| crystal | space group | system | functional | result |
|---|---|---|---|---|
| La5AgSn2 | I4/mmm, #139 | Zn incorporated on the Ag sublattice (Zn_{Ag}), site fraction 1/4 | r2SCAN meta-GGA | lattice constant a 7.279 Å; lattice constant c 9.233 Å; mean distance from the doped site to its 12 nearest neighbours 3.504 Å; change in volume per atom -0.163 % |
| In2Al5As6Sb | Cm, #8 | Pb incorporated on the Al sublattice (Pb_{Al}) (site 1 of 5), site fraction 1/10 | r2SCAN meta-GGA | lattice constant a 18.30 Å; lattice constant b 4.199 Å; lattice constant c 10.18 Å; mean distance from the doped site to its 4 nearest neighbours 2.792 Å; change in volume per atom 3.061 % |